Calculated properties

Q: What does optB88-vdW//rev-vdW-DF2 give for adsorbed CH2CHNH2 on Si-terminated NiSi2(111) (remark: the same calculation in rev-vdW-DF2 missed its lab check)?
A: The binding energy to the surface (negative if bound) is -1.09 eV and the E_form (ref. CH4(g), NH3(g), H2(g)) is 1.67 eV.

Task: estimate the rev-vdW-DF2 result for atomic F adlayer on Si-terminated CoSi2(111) (slab cell with a surface area of 1.12 nm²) (remark: not checked against measurements).
Answer: average formation energy per adsorbate at a coverage of 0.9 nm⁻², relative to gas-phase F2 -3.80 eV

Q: What does CCSD(T)//ωB97X-D3(BJ) give for gaseous NiBr(NH2) (name: amidobromonickel) (remark: not checked against measurements; a ground state's spin is unsure)?
A: The adiabatic ionization energy (AIE) is 9.46 eV.

Q: What does HSE06 give for an O vacancy filled by one H in amorphous In2O3 (average of 7 sites, each coordinated by 4 In) (remark: a learned potential made the glass; not checked against measurements; in r2SCAN it would probably ionise first at most sites)?
A: The minimum one-step diffusion barrier for H hopping between metal neighbors in the +1 charge state is 1.98 eV.

Q: What does transition-state theory on rev-vdW-DF2//r²SCAN+rVV10 give for the reaction [C2H2N3]* + HfCp(NMe2)3 → NMe2* + [C2H2N3]Hf(C5H5)(NMe2)2 (HfCp(NMe2)3 = (cyclopentadienyl)tris(dimethylamido)hafnium) at a full inhibitor layer of 1,2,4-triazole (bound by triazole + OH* → C2H2N3* + H2O; 3.4 per nm²) on amorphous SiO2 with 4.1 OH/nm² (lateral cell area 1.45 nm², under 10 Pa of gas) (remark: not checked against measurements; a higher saddle may lie on the way; an unconfirmed saddle; one patch of a glass that a learned potential made; the by-product is still bonded; the slab has a lower form; with estimated vibrations)?
A: The log10 of the backward rate constant (s⁻¹) at 250 °C is 8.0.

Task: estimate the LAK on r²SCAN geometries result for a Ga atom (with a share of the trapped electrons; neighbours O at 1.82, 1.85 and 1.87 Å; nearest metal In at 2.62 Å; 1.87 Å from the defect) at an O vacancy (charge 0; the missing O was bonded to 2 In and 1 Ga; nearest metals Ga at 1.9 Å, In at 1.9 Å, In at 2.4 Å, Zn at 3.3 Å and Zn at 3.4 Å) in low-density a-InGaZnO4 model with ρ = 4.75 g·cm⁻³ (remark: such values missed their lab check; a learned potential made the glass; the structure isn't a minimum in HSE06).
Answer: ⁷¹Ga quadrupole coupling constant (C_Q) 12.2 MHz and quadrupolar asymmetry parameter η_Q 0.59

Q: What does ωB97M-V/SMD//B3LYP-D4 give for the aqueous cleavage of the Zr-N bond of ZrF3-NHZr(OH)3 (a cluster model of the oxidised surface of a nitride of Zr) by H2O2 (keeping its O-O bond) (3 further explicit waters, etchant at 1 mol/L, a path on which the metal first binds the new group) (remark: this method missed its lab check; includes the metal's uptake of water; the metal may hold too few waters; forms with a further bridge, which can be much lower, were left out)?
A: The G_rel of the reactant complex (RC) at 25 °C, with the infinitely separated reactants set to zero is -156.9 kJ/mol, the G_rel of the 1st TS (forming Zr–O bond, 25 °C, zero at separated reactants) is -127.2 kJ/mol, the Gibbs free energy of the first intermediate (bond intact, new non-water ligand on the metal) relative to the separated reactants at 25 °C is -144.2 kJ/mol, the Gibbs free energy of the second intermediate (bond intact, new non-water ligand on the metal) relative to the separated reactants at 25 °C is -168.0 kJ/mol, the Gibbs energy of the third transition state relative to the separated reactants (Zr-O forms and Zr-N breaks, 25 °C) is -115.1 kJ/mol and the relative free energy of the product complex (PC) at 25 °C, with the sum of the isolated reactants set to zero is -199.5 kJ/mol.

Task: estimate the ωB97M-V/SMD//B3LYP-D4 result for Cl2 + SiH(SiH3)3 → SiH3Cl + SiHCl(SiH3)2 (in water) (purely implicit solvation in pure water, undissociated molecules at 1 M) (remark: checked against only a few measurements).
Answer: reaction free energy at 25 °C -348.5 kJ/mol and Δ_rE (electronic) -348.6 kJ/mol

Task: estimate the transition-state theory on HSE06-D3(BJ)//r²SCAN+rVV10 (no better than guessing on published processes) result for the initial uptake of pentakis(dimethylamido)tantalum with no inhibitor on natively oxidized Cu (modeled by Cu2O(100), 5.6 μ-OH/nm²) vs amorphous SiO2 (4.1 OH/nm²) (partial pressure of the precursor: 10 Pa) (remark: r2SCAN+rVV10 missed its lab check on sticking probabilities; first steps on ideal surfaces, not a film's selectivity; one patch of a glass that a learned potential made; the slab has a lower form; this approach missed its lab check on selectivity).
Answer: log10(rate on oxidised Cu / rate on SiO2) at 150 °C 0.0, log10(rate on oxidised Cu / rate on SiO2) at 250 °C 0.0 and log10(rate on oxidised Cu / rate on SiO2) at 350 °C -0.4

Task: estimate the RPBE on r²SCAN geometries result for Ti_Cu at the unstable stacking fault along the 1/6[11-2] slip path on (111) in Cu (Fm-3m) (remark: not checked against measurements).
Answer: segregation energy at the site closest to the fault plane (negative = bound) -0.024 eV

Q: What does ωB97M-V/SMD//B3LYP-D4 give for the aqueous cleavage of the Ge-S bond of Ge(OH)3-SGeH3 (a cluster model of sulfur-passivated germanium) by H2O2 (keeping its O-O bond) (3 added explicit waters, c(etchant) = 1 mol/L, along the associative path) (remark: this method missed its lab check)?
A: The contribution of the gas-phase electronic energy to Δ‡G at T = 25 °C is -25.8 kJ/mol, the implicit solvation term in ΔG‡ (25 °C) is 75.8 kJ/mol, the zero-point correction to the Gibbs free energy barrier at 25 °C is -2.7 kJ/mol, the thermal enthalpy term ΔH‡_therm of the Gibbs energy of activation at 25 °C is -3.3 kJ/mol and the ΔG‡ − ΔH‡ at 25 °C (entropic term, −TΔS‡) is 61.3 kJ/mol.

Task: estimate the a collision-limit estimate on ωB97M-V//PBE0-D3(BJ) result for the gas-phase reaction WOCl4(NH3) → WOCl4 + NH3 (remark: not checked against measurements).
Answer: log10 of an upper bound on the high-pressure rate constant in s⁻¹ at 200 °C 6.2, log10 of an upper bound on the high-pressure rate constant in s⁻¹ at 300 °C 8.0 and log10 of an upper bound on the high-pressure rate constant in s⁻¹ at 400 °C 9.2

Task: estimate the HSE06 result for a vacancy of O in alpha-Al2O3 (R-3c) (net spin 1 μB at charge +1 and 0 μB at charge 0) (remark: such energies were too low in their lab check).
Answer: vertical luminescence energy for conduction-band electron capture, initial defect charge +1 2.43 eV, vertical photoionisation energy for electron release from charge state 0 5.74 eV, photon energy of vertical emission on hole capture at charge 0, if radiative 2.37 eV and E_abs for hole photoemission to the valence band from q = +1 (vertical) 5.68 eV

Q: What does PBE0-D3(BJ)//ωB97X-D3(BJ) give for the gas-phase dissociative ionization e⁻ + Mo(OMe) → Mo⁺ + OCH3 + 2 e⁻ (remark: not checked against measurements)?
A: The thermochemical reaction threshold ΔE(0 K) is 10.07 eV.

Task: estimate the r²SCAN+rVV10 result for the reaction HfCl4 → HfCl3* + Cl* at a full inhibitor layer of (dimethylamino)trimethylsilane (bound by SiMe3(NMe2) + H* → SiC3H9* + C2H7N; 2.5 per nm²), less one molecule per cell, on amorphous HfO2 with 6.7 OH per nm² (1.19 nm² cell) (remark: an unconfirmed saddle; one patch of a glass that a learned potential made).
Answer: TS Hf···O distance, shorter reacting contact 2.10 Å, longer reacting Hf-O distance at the transition state 3.30 Å, TS Cl···Hf distance, shorter reacting contact 2.42 Å and longer reacting Cl-Hf distance at the transition state 3.09 Å

Q: What does optB88-vdW//rev-vdW-DF2 give for the reaction Ru(chd)(CO)2* → Ru(chd)(CO)* + CO* on Ru(0001) (chd: 1,3-cyclohexadiene) (remark: this method puts whole depositions too far uphill)?
A: The ΔE_rxn (species adsorbed separately) is -0.04 eV.